Within PBEsol, randomly placed Al atoms on Ti sites in TiAl in P4/mmm (5.9 per 100 lattice sites, or 12% of the Ti sites) is found to have a shortest distance from Ti to the nearest Ti of 2.74 Å, a shortest distance from Ti to the nearest Al of 2.68 Å and a shortest distance from Al to the nearest Al of 2.71 Å.
Within PBEsol, randomly placed Ti vacancies in TiAl₂ in Cmmm, no. 65 (Ti-site fraction 19%, overall site fraction 6.2/100) is found to have a shortest distance from Ti to the nearest Ti of 2.90 Å, a shortest distance from Ti to the nearest Al of 2.65 Å and a shortest distance from Al to the nearest Al of 2.64 Å.
Within PBEsol, randomly placed Ti vacancies in TiSi2 in Cmcm (3.0 per 100 lattice sites, or 9% of the Ti sites) is found to have a shortest distance from Ti to the nearest Ti of 3.18 Å, a shortest distance from Ti to the nearest Si of 2.50 Å and a shortest distance from Si to the nearest Si of 2.34 Å.